First-principles data

[HSE06] Sn₂InPd₂RhY₃ (110) (#38), 5.3 Å thin film: DOS near EF (about ±0.2 eV) = 0.529 states/eV per atom
[WC] SnZr₂, (100)-oriented film, around 8 angstroms thick, outermost tin swapped out for aluminum: DOS near EF (about ±0.2 eV) = 1.363 states/eV per atom
[r2SCAN] InTeS₂ (#166): DOS near EF (about ±0.2 eV) = 0.341 states/eV per atom, mean carrier speed at the Fermi energy = 5.402 10⁵ m/s
[vdW-DF2] FeRu₂Ta (110) (#225), 4.3 Å thin film: DOS near EF (about ±0.2 eV) = 1.183 states/eV per atom, DOS spin polarization near EF = -0.65 %, largest single-site spin moment (m_max) = 2.962 μ_B